DFT results

monoclinic Co3TlInO8 (Cm, monoclinic) by OFR2 (remark: doubtful: it includes the strain energy of another functional's geometry) -> enthalpy of mixing ΔH_mix from the C2/m end members Co3In2O8 and Co3Tl2O8 5.145 meV per atom